First-principles data

formula; theory; molybdenum-oxygen distance in the activated complex (bond being broken) [Å]; imaginary frequency of the transition state (magnitude, rigid slab) [cm-1]; net Bader charge on the adsorbate in the activated complex [e]; ZPE(TS) − ZPE(reactant state) [eV]
O-transfer step from adsorbed MoO2F to the Mo(110) surface, MoO2F* → MoOF* + O*; rev-vdW-DF2; 2.97; 163; -1.93; -0.01